Simulation summary

HISS+SOC gives trigonal Hf3TiSe5Te3 in P3m1 a near-Fermi-level density of states (DOS, window half-width ≈ 0.4 eV) of 0.175 states/eV per atom.
r2SCAN predicts that Ti6HfNb2In3 in Cmmm (-2.4% biaxial strain in the (001) plane) has a near-Fermi-level density of states (DOS, window half-width ≈ 0.4 eV) of 1.043 states/eV per atom, an E_strained − E_unstrained of 9.590 meV atom⁻¹ and a half-trace of the in-plane stress tensor (compression negative) of -3.505 GPa.
PBEsol predicts that tetragonal Ca4ZnAg in I422 has a near-Fermi-level density of states (DOS, window half-width ≈ 0.4 eV) of 0.829 states/eV per atom and a highest zone-center phonon frequency of the computed cell of 177.7 cm-1.
HISS predicts that tetragonal Ti2GeSi3 in P4/nmm has a near-Fermi-level density of states (DOS, window half-width ≈ 0.4 eV) of 0.525 states/eV per atom.